First-principles data

Q: What does MACE-MPA-0 (machine-learned potential) give for Sc2NbZn [P4/mmm]?
A: The B0 is 84 GPa.

Q: What does GGA-PBEsol give for PtKCsH2 [R3m]?
A: The ΔHf is -0.29 eV/atom.

Q: What does GGA-PBEsol give for In2GaAlSbP3 [Pm]?
A: The B0 is 67 GPa.

Q: What does r²SCAN give for GaCuMg [P-62m] (same cell size and shape as MgCuAl)?
A: The e-ph resistivity at 300 K (I ∥ ab) is 15.91 micro-ohm cm, the c-axis ρe-ph at 300 K is 8.300 micro-ohm cm, the electron-phonon interaction constant lambda is 0.438 and the 300 K electron mean free path is 10.64 nm.